DFT-r2SCAN predicts that KLaO₂ in #166 has an electron mass (in the ab plane) of 0.96 m_e and an electron mass (along c) of 0.69 m_e. r2SCAN shifted to the HSE06 gap + SOC gives C₁₂H₁₂BiI₃N₂ in #2 a refractive index at long wavelengths of 2.03, an electronic permittivity of 4.11, a refractive index at 589 nm of 2.18, a birefringence at long wavelengths of 0.230, a birefringence at 589 nm of 0.339 and a Abbe number of 6.6. r2SCAN + SOC gives K₃AgMn₂Cl₈ in #164 a magnetic anisotropy constant of -0.060 MJ/m³ and a magnetic anisotropy energy of -0.074 meV per magnetic atom. DFT-r2SCAN predicts that LaBe₁₃ in #226 has a reflectance (450 nm) of 47 %, a reflectance (550 nm) of 45 %, a reflectance (633 nm) of 49 % and a reflectance (650 nm) of 49 %. r2SCAN+rVV10 gives Y6Pt2Te3Se in C2/m a mean Bader charge (Y) of 1.76 e, a mean Bader charge (Pt) of -2.40 e, a mean Bader charge (Te) of -1.41 e and a mean Bader charge (Se) of -1.51 e. DFT-r2SCAN predicts that Heusler Ru2TiAl in Fm-3m has an elastic constant (C11) of 358 GPa, an elastic constant (C12) of 161 GPa and an elastic constant (C44) of 97.6 GPa. r2SCAN + SOC gives CoNiRhIr in R3m a magnetic anisotropy constant of 3.62 MJ/m³ and a magnetic anisotropy energy of 0.57 meV per magnetic atom. DFT-r2SCAN predicts that Ca₃Pd₂Ga₄ in #12 has an absorption of a small sphere in water (400 to 700 nm) of 25 μm²/μm³ and an absorption of a small sphere in water (700 to 1350 nm) of 5.2 μm²/μm³.